{"formula": "ZrN", "sg": "Fm-3m", "case": "in shear on (111) along [-1-12], other stresses relaxed", "xc": "DFT (r2SCAN)", "remark": "past the first instability in r2SCAN", "d(Zr–N) of the most stretched bond at shear strain γ = 21% [angstrom]": 2.521, "d(Zr–N) of the most stretched bond at shear strain γ = 22.8% [angstrom]": 2.549, "d(Zr–N) of the most stretched bond at shear strain γ = 24.5% [angstrom]": 2.576, "d(Zr–N) of the most stretched bond at shear strain γ = 26.2% [angstrom]": 2.606, "d(Zr–N) of the most stretched bond at shear strain γ = 28% [angstrom]": 2.638}